Computed values

α-cristobalite SiO₂(101) at a hydroxyl coverage of 4.9 nm⁻² (one OH per silanol Si), reaction Mg-O-H* + Zr(NMe2)4 → Mg-O-Zr(NMe2)3* + HNMe2 (next cycle's ligand exchange; following O-H* + MgCp2 → O-Mg(C5H5)* + CpH and then O-Mg(C5H5)* + H2O → O-Mg(OH)* + CpH; the grafted Mg is bonded to two O and one OH of the surface), slab area 1.63 nm² per cell
functional: transition-state theory on r2SCAN+rVV10
remark: this method missed its lab check on barriers; a barrierless path may exist; a lower path may exist; the products lie above the transition state; the starting surface has a lower form
log10 k for the surface reaction of the adsorbed reactant (k in s⁻¹, 100 °C): 8.9
log10 k for the surface reaction of the adsorbed reactant (k in s⁻¹, 200 °C): 9.7
log10 k for the surface reaction of the adsorbed reactant (k in s⁻¹, 300 °C): 10.2
log10 k for the surface reaction of the adsorbed reactant (k in s⁻¹, 400 °C): 10.5